Computed values

Within RS-DDH, Ca3In2O6 (space group I4/mmm) (at 3 GPa) is found to have an energy at which optical absorption first reaches 10 per micrometre of 4.779 eV, a R at 589 nm of 8.963 %, a 589 nm refractive index of 1.855, a k at 589 nm of 0.000, a 193 nm refractive index of 2.156 and a k at 193 nm of 0.254.